First-principles data

1. Na2BrI (space group R-3m): evGW0@r2SCAN calculated minimum direct energy gap 6.103 eV